| Formula | Space group | Method | Heat of formation [eV per atom] |
|---|---|---|---|
| rhodium zinc germanide (Rh4Zn3Ge) | #139 | DFT (r2SCAN) | -0.55 |